layered hexagonal (held flat) GaN with Li on 12.5% of the cation sites and Zr on 25% of the cation sites, stress-free, one quasi-random Ga30Zr12Li6N48 cell by DFT (PBEsol) (remark: not checked against measurements) → cell length a 3.457 Å, c lattice parameter 4.597 Å
perovskite BaTiO3 with 1 Cd for Ba in 8 formula units, stress-free, space group Amm2, pseudocubic axes a ≤ b ≤ c by DFT-LDA (remark: not checked against measurements; functionals give different space groups; one mode may be slightly unstable) → a-axis length 3.900 Å, lattice parameter b 3.956 Å, unit cell parameter c 3.956 Å, volume per f.u. 61.02 Å3, mean octahedron–anion–octahedron bond angle 172.4 deg, largest cell-angle deviation Δθ_max from 90° 0.4 deg
rutile-phase TiO2 containing 4 Zn and 8 Sb in place of Ti atoms per 12 formula units, lowest arrangement found, stress-free, space group P42/mnm, the ideal rutile cell's axes a ≤ b by DFT (PBEsol) (remark: not checked against measurements) → a-axis length 4.695 Å, lattice parameter b 4.695 Å, unit cell parameter c 3.112 Å, volume per f.u. 34.30 Å3
cubic rocksalt (B1) AlN with zinc and germanium substituting 4.17% and 4.17% of the cations, respectively, stress-free, one quasi-random Al44Zn2Ge2N48 cell by DFT (r2SCAN) (remark: not checked against measurements) → cell length a 4.057 Å